First-principles data

Crystal & Symmetry & System & Theory & Remark & Result \\
\hline
MgFeBi2O6 & R3 & As substituting for Bi (site 2 of 2), 1 in 8 & DFT-PBEsol & doubtful: the cells may differ in a second way, such as a distortion that only some of them made, so their differences needn't come from the stated change & substitution energy 2.70 eV \\
La2Pd2Pt2AgGa3 & I2_12_12_1 & - & DFT (LDA) & doubtful: it includes the strain energy of another functional's geometry & energy of formation -0.80 eV/atom \\
YCoGe2 & Cmcm & (100) surface, 4.1 Å film & DFT-HSE06 & - & calculated band gap 0.00 eV \\
RhAuCu14 & Amm2 & neutral Au antisite on the Cu site (Au_Cu) (site 1 of 7), 48-atom host supercell, chemical potentials taken from the elemental phases & SG4 & doubtful: it includes the strain energy of another functional's geometry & defect formation energy -0.12 eV \\
Mn3Ga & P6_3/mmc & - & PBEsol+DMFT & not the ground state & largest lasting moment of a d shell in the paramagnet 1.464 μB; largest instantaneous moment of a d shell 2.411 μB; mass enhancement of the quasiparticles 3.342 \\
Ba3MgLa3Se8 & R-3m & - & DFT-r2SCAN & - & lattice constant a 8.722 Å; lattice constant c 22.59 Å \\
Ti3Ga & Pm-3m & (111) surface, 9.2 Å film & r²SCAN+SOC & - & work function 4.29 eV \\
MgPtSn & P-62m & (10-10) surface, 10.7 Å film & DFT-HSE06 & - & calculated band gap 0.00 eV \\
In2BiS & Fddd & - & DFT-r2SCAN & - & lattice constant a 8.509 Å; lattice constant b 8.535 Å; lattice constant c 11.74 Å; density 7.330 g/cm³; mean distance to the nearest neighbour 2.786 Å; mean distance from S to its 6 nearest neighbours 2.917 Å \\
AgCu2BiSe4 & Fmm2 & - & DFT-r2SCAN & - & density of states within about 0.4 eV of the Fermi level 0.575 states/eV per atom \\
Al2C & P6_3/mmc & Pb substituting for Al (Pb_Al), sublattice concentration 1/36 & vdW-DF3-opt2 & doubtful: it includes the strain energy of another functional's geometry & substitution energy 3.06 eV \\
(101) Ca5Ag4Zn surface & P4/mmm & 3.6-Å-thick slab & DFT-r2SCAN & - & calculated band gap 0.00 eV \\
HgZnS2 & Pna21 & - & DFT-r2SCAN & - & calculated smallest direct gap 1.075 eV \\
CdHg2Se3 & Cc & (010) surface, 6.5 Å film & Stillinger-Weber (force field) & - & surface energy 0.65 J/m2 \\
Mo3Co3Al2 & R32 & In substituting for Al (In_Al), sublattice concentration 1/8 & DFT-r2SCAN & - & substitution energy 1.18 eV \\
Li2Mg4Ni2Ag & Cm & - & DFT-PBEsol & - & density of states within about 0.4 eV of the Fermi level 0.450 states/eV per atom; energy of mixing from Mg6Ni2Ag and Li6Ni2Ag in the P-3m1 structure -25.91 meV/atom \\
NaICl2 & R-3m & - & TASK & - & calculated widest gap near the Fermi level 2.200 eV; calculated gap between filled and empty levels 2.200 eV \\
Sc5GeS5 & - & (100) film, about 11 Å thick (on the ordered crystal's own axes), with In for the outermost Sc & DFT (LDA) & - & density of states within about 0.2 eV of the Fermi level 0.141 states/eV per atom \\
Sc2Ti2Ni8Al3Ga & Cm & - & SevenNet-0 (machine-learned potential) & - & bulk modulus 140 GPa \\
(100) MgSe2 surface & C2/m & 9.2-Å-thick slab & DFT-r2SCAN & - & electron affinity 5.10 eV \\
(100) Mg2Zn3S5 surface & Imm2 & 5.8-Å-thick slab & HISS & - & calculated smallest direct gap 4.341 eV \\
Ti3Co3Ge2Si & P-62m & Ru substituting for Co (Ru_Co), 16.7% Ru doping & DFT-PBEsol & - & lattice constant a 6.174 Å; lattice constant c 3.628 Å; mean distance from the doped site to its 12 nearest neighbours 2.662 Å; change in volume per atom 1.986 % \\
Sr2HFCl2 & P-4m2 & Br substituting for Cl (Br_Cl), sublattice concentration 1/16 & DFT-HSE06 & - & substitution energy 0.51 eV \\
HfAgCuIn & - & (110) film, about 14 Å thick & DFT (LDA) & - & calculated band gap 0.00 eV \\